* K₂RuOsP₂ in P-4m2: r2SCAN+rVV10 states at Fermi level with spin-orbit coupling 0.35 per eV per atom, cohesive energy with spin-orbit coupling 4.47 eV/atom